crystal; space group; system; theory; remark; result
TlIn3S5; C2/m; reaction: uptake_O2; RPA, on the same equation; with the correction of another form of a product; RPA energy released on O2 uptake 3.91 eV per molecule
CaHfO; Cmcm; -; r2SCAN meta-GGA; the magnetic order is undecided; "max. atomic moment 0.07 Bohr magnetons; saturation magnetization 0.01 T; absolute spin polarisation at the Fermi level 12 %"
CaPtH6; F-43m; reaction: emptying_H2; the RPA on a reaction (on r2SCAN's orbitals); -; RPA mean reaction energy for full H2 release 0.43 eV per molecule
Au2Si3Bi; P63/mmc; -; r2SCAN meta-GGA; -; "density 9.20 g cm⁻³; formation energy with respect to competing phases 290 meV atom⁻¹; E_coh 3.57 eV/atom; N(EF) 0.33 per eV per atom"
FrHgSb; P63/mmc; (10-13) facet; r2SCAN+rVV10; -; E_vac − EF 3.34 eV
Cr2SiO4; Fddd; -; r2SCANh; -; "calculated smallest direct gap 3.58 eV; density 4.27 g cm⁻³; formation energy with respect to competing phases 56 meV atom⁻¹"
Ga2Ge3Bi5; P1; -; r2SCAN+rVV10; -; "density 8.08 g cm⁻³; formation energy with respect to competing phases 45 meV atom⁻¹; E_coh 3.05 eV/atom; N(EF) 0.13 per eV per atom"
CaTiSe2; R-3m; -; r2SCAN meta-GGA; -; ΔEf -1.71 eV/atom
Co2VO6; P-31m; -; r2SCAN meta-GGA; -; total magnetic moment per atom 0.11 Bohr magnetons per atom
YVCo3; Pmmn; -; r2SCAN meta-GGA; -; ΔEf -0.08 eV/atom
MgMn5Ti(PO4)6; P1; -; r2SCAN+U; the magnetic order is undecided; total magnetic moment per atom 0.35 Bohr magnetons per atom
SrIr5Ge3; Pnma; -; r2SCAN meta-GGA; -; ΔEf -0.40 eV/atom
La4SbO4I; C2/m; -; G0W0 with the Bethe-Salpeter equation (from r2SCAN); estimated for the indirect exciton, with the direct one at 1.03 eV; calculated optical band gap (G0W0-BSE) 0.92 eV
Rb4CuPdS4; C2/m; -; r2SCAN+rVV10; -; ΔEf -0.98 eV/atom
NaEuNb2O6; Fm-3m; -; r2SCAN meta-GGA; -; mean atomic volume 12.7 Å3/atom
GdCu2InCr8S16; R3m; -; r2SCAN meta-GGA; -; ΔEf -1.06 eV/atom
NiP; Cmc21; -; r2SCAN meta-GGA; -; "modulus of rigidity (G) 79 GPa; Young's modulus 206 GPa"
Sc2In3Ti6S16; R3m; -; r2SCAN meta-GGA; -; mean atomic volume 21.1 Å3/atom
LiNbVMoB6; Pnma; -; r2SCAN meta-GGA; -; incompressibility 252 GPa
K2Mo2O7; C2/c; start: r²SCAN; G0W0 from r2SCAN; -; "minimum direct G0W0 band gap (r2SCAN starting point) 7.23 eV; lowest direct bandgap relative to the fundamental bandgap (one-shot GW from r2SCAN) 0.00 eV"
Ba4Mn6BiSbAs6; P4mm; -; r2SCAN meta-GGA; -; "modulus of rigidity (G) 24 GPa; Young's modulus 61 GPa"
ordered GaAs0.8P0.2; C2221; -; r2SCAN+rVV10; -; total magnetic moment per atom 0.00 Bohr magnetons per atom
HfFe4Si2; Pnnm; (120) surface; r2SCAN meta-GGA; -; E_surf 2.36 J m⁻²
TiNbMn4SnSb; P4/mmm; (110) facet; r2SCAN meta-GGA; -; E_surf 1.30 J m⁻²